Calculated properties

The reaction Ru(EtCp)2 → C14H17Ru* + H* (by C-H scission; Ru(EtCp)2 = bis(ethylcyclopentadienyl)ruthenium) at a full inhibitor layer of acetic acid (bound by AcOH → C2H3O2* + ½ H2; 6.7 per nm²), less one molecule per cell, on bare Cu(111) (1.48 nm² cell, gas at 10 Pa) was studied in transition-state theory on rev-vdW-DF2//r2SCAN+rVV10 (remark: not checked against measurements; an unconfirmed saddle; the inhibitors move aside, over an unknown barrier; with estimated vibrations), where its activation energy for reaction out of the adsorbed state from the Arrhenius equation at 250 °C equals 1.68 eV, its log10 of the forward rate constant from the adsorbed state (s⁻¹) at 250 °C equals -2.3, its log10(k_rev/s⁻¹) at 250 °C equals 9.8 and its log10 of the probability of reaction per gas-surface collision at 250 °C equals -16.0.

the Ru–Pb pair (neutral atoms, isolated) (lowest electronic state found, spin-unrestricted) was studied in scalar-relativistic ωB97M-V (remark: unlike r2SCAN's), where its number of excess majority-spin electrons at a distance of 0.5 Å equals 2 and its number of excess majority-spin electrons at a distance of 1 Å equals 0.00.

The reaction Hf(NMe2)4 → C8H23HfN4* + H* (by C-H scission, on the surface's metal atoms; Hf(NMe2)4 = tetrakis(dimethylamido)hafnium) at a full inhibitor layer of bis(dimethylamino)dimethylsilane (bound by SiMe2(NMe2)2 → SiC4H12N* + C2H6N*; 1.1 per nm²), less one molecule per cell, on clean TiN (100) facet (1.78 nm² cell) was studied in rev-vdW-DF2//r2SCAN+rVV10 (remark: not checked against measurements; no path to this product was searched), where its ΔEr for forming the adsorbed products from the non-interacting reactants equals -1.77 eV.

Within ωB97X-D3(BJ), the gas-phase reaction MoOCl4 + Si(O)(OSiH3)2 → MoO(OSiCl(OSiH3)2)Cl3 (second reactant: a molecular model of a silanone, which is an Si=O; surface modeled: silica) (remark: the new group bends back onto the metal, which a surface may not allow) is found to have a r_Mo–Cl (broken bond, product geometry) of 3.18 Å, a MBO(Mo···Cl) for the cleaved bond in the product of 0.17, a new Mo–O bond length in the product of 1.85 Å, a Mo–O Mayer bond order in the product (new bond) of 0.97, a new Si–Cl bond length in the product of 2.05 Å and a Si–Cl Mayer bond order in the product (new bond) of 1.09.

A carbon dopant on a boron site (CB) in cubic BN (charge -1, C relaxed off the site) was studied in PBEsol (partly with r2SCAN force constants) + T-matrix (remark: not checked against measurements; the defect's scattering is probably a little low; a weak resonance can come from the cell's size), where its phonon frequency at the scattering resonance equals 9.3 THz.

H transfer from EtCp* to the Ru(10-11) surface to form cyclo[C(CHCH3)CHCHCHCH]* and H* was studied in rev-vdW-DF2, where its carbon-hydrogen distance in the activated complex (bond being broken) equals 1.44 Å, its imaginary frequency of the transition state (magnitude, rigid slab) equals 672 cm-1, its Bader charge on the adsorbate in the transition state (net) equals -0.56 e and its ΔZPE‡ (forward) equals -0.11 eV.

the aqueous cleavage of the Si-O bond of Si(OH)3-OGe(OH)3 (a cluster model of SiGe's oxide) by water (helped by H3PO4) (3 further explicit waters, etchant at 1 mol/L, associative path) was studied in r2SCAN-D4/SMD//B3LYP-D4 (remark: this method missed its lab check; the change with temperature is unreliable), where its decadic logarithm of the Eyring–Polanyi rate per bond in s⁻¹ at 80 °C with etchant at 1 mol dm⁻³ equals 1.0 and its decadic logarithm of the Eyring–Polanyi rate per bond in s⁻¹ at 160 °C with etchant at 1 mol dm⁻³ equals 0.9.

Within HSE06//r2SCAN+rVV10, fluorinated monoclinic ZrO2(001), with 7.5 bridging F per nm² (remark: a thin slab's edges, which may be those of its other face) is found to have a valence band maximum relative to vacuum of -8.91 eV and a conduction-band minimum (CBM) referenced to vacuum of -3.35 eV.